S2Sc3Se2 (No. 12), uniaxially strained by +2% along [010] by AM05 -> density of electronic states g(E) within roughly 0.2 eV on either side of the Fermi level 0.454 states/eV per atom
AsGa4In3P6 (No. 160) by DFT-PBEsol -> electron effective mass 0.07 m₀
NiPtAgCuTi4 (Pmm2) by DFT-r2SCAN -> formation energy from the elements -0.2 eV atom⁻¹
Ga2IBr (C2/m) by rev-vdW-DF2 -> volume 35 Å³/atom
Fe3Mn2Pt5 (No. 123) by vdW-DF-cx (remark: not the ground state) -> theoretical band-gap energy 0.0 eV
MgHfO3 (P4mm) by DFT-r2SCAN -> electron effective mass 0.42 m₀
Al3Cr (No. 139) by DFT-HSE06 -> volume 15 Å³/atom
Cs2MgSi (No. 63) by PET-OMat-S (machine-learned potential) -> wavenumber of the lowest-lying optical phonon at the Brillouin zone centre (negative if imaginary) 35.32 cm⁻¹
HgWF6 (R-3m) by DFT-r2SCAN -> formation energy from the elements -2.4 eV atom⁻¹
AsSe2Sn (No. 11), lattice parameters set to SnSbSe2 values by DFT-HSE06 -> theoretical band-gap energy 0.0 eV
carbon diselenide (CSe2) (No. 167), at a pressure of 1 GPa by HSE06+D3 -> volume 29 Å³/atom
Br6NbV (No. 225), at a pressure of 1 GPa by DFT-PBEsol -> density of electronic states g(E) within roughly 0.2 eV on either side of the Fermi level 0.640 states/eV per atom, electron spin polarization in an energy window around E_F -27.59 %, max. atomic spin moment m_s 2.227 μB